At the HSE06 level, MgWC₂ [I-42d, no. 122] shows a formation energy of 0.4 eV per atom. At the r2SCAN level, Na₂HfO₃ [C2/m, no. 12] shows a formation energy of -2.8 eV per atom. According to r2SCAN+rVV10, Ti₃Fe₄SiTe₂ [P3m1, no. 156] has a formation energy of -0.4 eV per atom. At the r2SCAN level, NiBeSi [Pnma] shows a formation energy of -0.3 eV per atom. At the r2SCAN+D4 level, AgSbTe₃ [R3m, no. 160] shows a formation energy of 0.0 eV per atom. According to r2SCAN, YVGe₃ [P6₃/mmc, no. 194] has a formation energy of -0.5 eV per atom. At the r2SCAN level, Cs2ReN3 [Cc] shows a formation energy of -0.4 eV per atom. According to r2SCAN+rVV10, Hf3OS5 [P21/m] has a formation energy of -2.1 eV per atom.